Calculated properties

According to DFT-PBEsol, Cs2AuAs in Cmcm (remark: doubtful) has a static dielectric constant κ of 14.2.
According to r2SCAN+D4, C<sub>18</sub>H<sub>4</sub>F<sub>4</sub>N<sub>4</sub>O<sub>4</sub> in P-1 has a static dielectric constant κ of 3.7.
According to DFT-PBEsol, monoclinic CaC<sub>2</sub>-II has a static dielectric constant κ of 9.2.
According to DFT-PBEsol, Ba<sub>2</sub>AuP in R3m (remark: doubtful) has a static dielectric constant κ of 17.5.
According to DFT-PBEsol, Na<sub>2</sub>GeN<sub>2</sub> in C2/m (remark: doubtful) has a static dielectric constant κ of 8.4.
According to DFT-PBEsol, CaZnSe<sub>2</sub> in I-42d has a static dielectric constant κ of 16.7.
At the DFT-PBEsol level, TlHF<sub>2</sub> in R-3m shows a static dielectric constant κ of 12.3.
At the DFT-r2SCAN level, Y3NbO7 in Pnma shows a static dielectric constant κ of 24.8.
According to DFT-PBEsol, Sc<sub>2</sub>GeO<sub>5</sub> in C2/c (uniaxially strained by +2% along [010], zero transverse strain) has a static dielectric constant κ of 12.5.
According to DFT-PBEsol, UBi2O6 in P-3m1 has a static dielectric constant κ of 41.5.
According to DFT-r2SCAN, La<sub>2</sub>SiO<sub>5</sub> in C2/c (+3% biaxial (001) strain at constant perpendicular cell length) has a static dielectric constant κ of 14.0.
According to DFT-PBEsol, Zn<sub>2</sub>HfSiO<sub>6</sub> in R3 has a static dielectric constant κ of 28.2.